Calculated properties

Formula, Space group, Case, Functional, Remark, Electron affinity [eV], experimental value
LaAgO(100) slab, No. 129, 8.0 Å thin film, LDA, -, 2.73, -
LiAgMoO4(100) slab, No. 82, 12.6 Å thin film, HSEsol, -, 3.82, -
Mo2SSe2Te, -, two-dimensional structure, TASK, doubtful, 3.83, -
PbCuF4, C2/m, "(010) surface, 8.6 Å film", r2SCAN, -, 6.62, -
MgMoO4, C2/c, "sheet, 1 layer", rVV10, -, 5.02, -
Pt3Se4Te2, No. 8, "two-dimensional structure, 2 ML", vdW-DF3-opt2, doubtful, 4.43, -
Ga5PAs4(100) slab, No. 44, 6.0 Å thin film, HSE06@PBE, -, 4.60, -
Ca2MgO3(010) slab, No. 71, 11.6 Å thin film, PBEsol, -, 1.18, -
CsLiCdO2(010) slab, No. 2, 11.2 Å thin film, BLYP+D3(BJ), -, 1.72, -
NaLiZnSe2, C2/m, "(010) surface, 8.1 Å film", r2SCAN, -, 2.70, -
TiSnS4(110) slab, No. 74, 10.0 Å thin film, WC, -, 5.40, -
InClBr2, No. 1, "two-dimensional structure, layer number N = 1", mTASK, -, 3.37, -
Sr4PbS5, I4/mmm, "(100) surface, 4.2 Å film", HISS, -, 2.04, -
CsTl2NbTe4(100) slab, No. 121, 8.2 Å thin film, PBEsol, -, 3.90, -
Li4ZnN2, R-3m, "(11-20) surface, 9.0 Å film", mBEEF, -, 2.48, -
SnS, P212121, "(001) surface, 19.4 Å film", r2SCAN, -, 3.68, "SnS (Pnma): electron affinity 3.65 eV (single crystal, 300 K, XPS and IPES)"
Sc2Te3(010) slab, No. 71, 14.4 Å thin film, vdW-DF-cx, -, 4.39, -
Cs4TeHI(100) slab, No. 107, 14.1 Å thin film, r2SCAN, -, 1.19, -
Al3PAs2(010) slab, No. 44, 17.9 Å thin film, PBEsol, -, 4.57, -
ZnAlPS, -, "(11-20) slab, film thickness ~13 Å, plane indexed on the ordered lattice", optB86b-vdW, -, 4.17, -
NiSe2, -, two-dimensional structure, HSE06, -, 4.57, -
CdZnO2(010) slab, No. 33, 13.7 Å thin film, r2SCAN, -, 5.08, -
Sr2AlGeP(010) slab, No. 11, 8.5 Å thin film, r2SCAN, -, 2.43, -
CuAlSe2(101) slab, No. 84, 8.3 Å thin film, LDA, -, 3.78, -
CaZnSbH(11-20) slab, No. 166, 8.6 Å thin film, TM, -, 3.09, -
MoSTe, -, sheet, HSE06, -, 3.92, -
Ca2Ti3O8(110) slab, No. 12, 5.2 Å thin film, PBEsol, -, 3.72, -
ZrSn2SSe5, Cm, "sheet, 2 layers", r2SCAN, -, 5.57, -
Rb2AuCl, R-3m, "(10-10) surface, 6.8 Å film", HSE06, -, 2.81, -
HgS, P42/mnm, "(101) surface, 14.4 Å film", PBEsol, -, 3.95, -
BaH2TeO2F4(100) slab, No. 31, 8.2 Å thin film, r²SCAN+D3(BJ)-ATM, -, 1.84, -
InNbO3, -, "Vac_In× in a sheet, 30 atoms/cell", MS0, -, 4.68, -